Formula & Symmetry & System & Theory & Remark & Result \\
\hline
HfVAu4 & P4/mmm & (101) surface, 9.6 Å film & HSE06 & doubtful: it includes the strain energy of another functional's geometry & surface energy σ 1.6 J/m^2 \\
monoclinic Mg1 O4 Si1 Zn1 & Cm & - & LAK & - & hole effective mass (harmonic mean over directions) 3.149 m_e \\
monoclinic Bi2 F1 In1 O4 & C2/m & (0 1 0) face, 8.5 Å film & r²SCAN+D3(BJ) & - & conduction band minimum below the vacuum level 3.8 eV \\
β-aluminum titanate & - & substitutional Se on the Al site, 1 in 12 & PBEsol & - & total magnetic moment per cell 1 Bohr magnetons; largest local magnetic moment (spin contribution) 0.262 Bohr magnetons \\
orthorhombic Ag1 Cu1 S4 Sb2 & Pmn2$_{1}$ & - & HSE06 & - & ΔH$_{f}$ -0.3 eV/atom \\
Sr2CdO3 & Immm & neutral O vacancy (site 2 of 2), 30-atom cell, from the pure elements & PBEsol & - & ΔE$_{f}$ 4.4 eV \\
cubic Cl15 Co1 Zr6 & Im$\bar{3}$m & neutral Cl monovacancy (site 1 of 2), 44-atom cell, from the pure elements & MACE-MPA-0+D3(BJ) (machine-learned potential) & - & ΔE$_{f}$ 3.3 eV \\
triclinic C4 Hf1 Nb5 & P$\bar{1}$ & neutral Hf antisite on the Nb site (site 1 of 3), 30-atom cell, from the pure elements & HSE06 & doubtful: it includes the strain energy of another functional's geometry & ΔE$_{f}$ -0.2 eV \\
rhombohedral Al2 Nb2 Ti3 & R$\bar{3}$m & (10$\bar{1}$1) face, 7.6 Å film & rev-vdW-DF2 & doubtful: it includes the strain energy of another functional's geometry & surface energy σ 2.3 J/m^2 \\
tetragonal Mn1 Se4 Si1 Tl2 & I$\bar{4}$2m & (1 0 0) face, 7.9 Å film & PBEsol & not the ground state & computed bandgap energy 0.3 eV \\
orthorhombic Bi1 O8 Sb1 Sc2 & Cmmm & (1 0 0) face, 10.0 Å film & HISS & doubtful: the run may have ended in a false, metastable or unconverged electronic or spin state & vacuum work function 8.2 eV \\
trigonal Al2 C2 Nb1 Zr3 & P3m1 & neutral Nb antisite on the Zr site (site 1 of 3), 32-atom cell, from the pure elements & PET-MAD-S 1.6 (machine-learned potential) & - & ΔE$_{f}$ 0.4 eV \\